Calculated properties

Compound  Space group  Functional  net spin moment [μB per atom]
RaSeS  C2/m, #12  r2SCAN+rVV10  0.00